Computed values

CdCaBaSb2 [Cmc21] by M11 => computed smallest direct gap 5.424 eV
AgPd [P3m1] by rev-vdW-DF2 => volume 16.2 Å³ per atom
ordered NbZr0.5Ti0.5N2 [P3m1] by HSEsol => computed band gap 0.00 eV
KNaTeBr6 [P312], +0.5% uniaxial strain along [11-20] by PET-OMat-S (machine-learned potential) => volume 39.0 Å³ per atom
LaFe2C2 [Fmmm] by LDA => density of states within about 0.4 eV of the Fermi level 0.704 states/eV per atom
BiSbSe2Te [Cm] by r2SCAN+D3(BJ) => density 6.841 g/cm³, mean distance to the nearest neighbour 2.908 Å, lattice constant a 20.01 Å, lattice constant b 4.165 Å, lattice constant c 7.230 Å, β of the conventional cell 96.87 °
AuCs2Cl [Fm-3m] by PET-OMat-S (machine-learned potential) => bulk modulus 12 GPa
Cd2Sc [P6/mmm] by BEEF-vdW => elastic constant C13 30.97 GPa, elastic constant C33 93.40 GPa, elastic constant C44 23.24 GPa, Poisson's ratio (Hill average) 0.276, longitudinal speed of sound in a polycrystal 3.876 km/s, transverse speed of sound in a polycrystal 2.157 km/s
ordered K2Se0.5Te0.5 [R-3m] by r²SCAN => lowest optical phonon at the zone centre (negative if imaginary) 44.79 cm⁻¹, mean lattice thermal conductivity at 300 K 1.690 W/(m K), lattice thermal conductivity across the c axis at 300 K 1.727 W/(m K), lattice thermal conductivity along the c axis at 300 K 1.615 W/(m K), mean lattice thermal conductivity at 300 K with a single isotope of each element 1.702 W/(m K)
ZrPtSe3Te [P3m1] by rVV10 => density of states within about 0.2 eV of the Fermi level 0.200 states/eV per atom, shear modulus (Hill average) 24.04 GPa, Young's modulus (Hill average) 59.98 GPa, elastic constant C11 111.1 GPa, elastic constant C12 30.64 GPa, elastic constant C13 21.29 GPa
AlCdAsSe [R3m], ε_biax = -3% in the (0001) plane, all other strains zero by HSE06 => computed smallest direct gap 2.132 eV
ordered Cs0.5Rb0.5GaO2 [I-4] by HSE06 => computed band gap 4.85 eV
MoNb3S8 [R3m], (0001)-plane biaxial strain: +1.5% by r2SCAN+D3(BJ) (remark: without LO-TO splitting) => highest zone-center phonon 395 cm⁻¹
strontium hexafluorogermanate (SrGeF6) [R-3m] by HSE06+BSE => binding energy of the lowest direct exciton 2.046 eV, energy of the lowest bright exciton 7.118 eV, refractive index at 589 nm with excitons 1.534
Ti2AgAl3 [P3m1] by GGA-PBEsol => bulk modulus 105 GPa
NaInS2 [P3m1] by RPA@r2SCAN => formation energy -1.10 eV per atom